WOCl4(C2H4)⁻(g) → WOCl4⁻(g) + C2H4(g) by ωB97M-V//ωB97X-D3(BJ) (remark: not checked against measurements) → E_diss at 0 K 0.18 eV